Calculated properties

Formula & Symmetry & Theory & Density ρ [g/cm³] & Average nearest-neighbour interatomic distance [Å] & Unit-cell parameter a [Å] & c lattice constant [Å] & Shortest interatomic distance involving Bi [Å] \\
\hline
bismuth gallium oxide (BiGaO$_3$) & R$\bar{3}$c, No. 167 & PBEsol & 9.360 & 2.053 & 5.525 & 13.15 & 2.339 \\